formula & case & theory & remark & NQCC C_Q for ¹⁷O [MHz] & asymmetry parameter of the nuclear quadrupole interaction \\
\hline
amorphous InGaZnO4 of low density (5.24 g/cm³) & O atom (bonded to 2 In and 2 Ga; to 2 In and 1 Ga without the defect; 2.82 Å from the defect) at an O vacancy holding two H (charge +2; as one H on metal and a hydroxyl; the missing O was bonded to 1 In, 1 Ga and 1 Zn; nearest metals Ga at 1.6 Å, Zn at 2.0 Å, Zn at 3.0 Å, In at 3.0 Å and In at 3.6 Å) & r²SCAN & such values missed their lab check; a learned potential made the glass & 2.88 & 0.77 \\